First-principles data

vanadium pentafluoride (VF5) (R3c, #161) was studied in derived from HSE06, and from the study of self-trapping (r2SCAN+rVV10, with the carrier's self-interaction removed), with any spin-orbit correction, where its calculated band gap, with any spin-orbit shift, less the depth of the self-trapped electron's level equals 2.46 eV.

RbNaLiTlF6 (P2_1, #4) was studied in derived from HSE06, and from the study of self-trapping (r2SCAN, with the carrier's self-interaction removed), with any spin-orbit correction, where its calculated band gap, with any spin-orbit shift, less the depth of the self-trapped electron's level equals 1.86 eV.

LiSrBiMoO6 (Pna2_1, #33) was studied in derived from HSE06, and from the study of self-trapping (r2SCAN, with the carrier's self-interaction removed), with any spin-orbit correction, where its calculated band gap, with any spin-orbit shift, less the depth of the self-trapped electron's level equals 1.77 eV.

Lu3Bi(BO3)4 (R3, #146) was studied in derived from HSE06, and from the study of self-trapping (r2SCAN, with the carrier's self-interaction removed), with any spin-orbit correction, where its calculated band gap, with any spin-orbit shift, less the depth of the self-trapped electron's level equals 1.27 eV.

Within derived from HSE06, and from the study of self-trapping (r2SCAN, with the carrier's self-interaction removed), with any spin-orbit correction, LaTiF7 (P2_1, #4) is found to have a calculated band gap, with any spin-orbit shift, less the depth of the self-trapped electron's level of 3.83 eV.

B2TeO6 (R-3, #148) was studied in derived from HSE06, and from the study of self-trapping (r2SCAN+rVV10, with the carrier's self-interaction removed), with any spin-orbit correction, where its calculated band gap, with any spin-orbit shift, less the depth of the self-trapped electron's level equals 3.15 eV.

Within derived from HSE06, and from the study of self-trapping (r2SCAN, with the carrier's self-interaction removed), with any spin-orbit correction, KTaMoO6 (Cc, #9) is found to have a calculated band gap, with any spin-orbit shift, less the depth of the self-trapped electron's level of 1.07 eV.

Within derived from HSE06, and from the study of self-trapping (r2SCAN+rVV10, with the carrier's self-interaction removed), with any spin-orbit correction, vanadyl arsenate (VO(AsO4)) (Cc, #9) is found to have a calculated band gap, with any spin-orbit shift, less the depth of the self-trapped electron's level of 2.54 eV.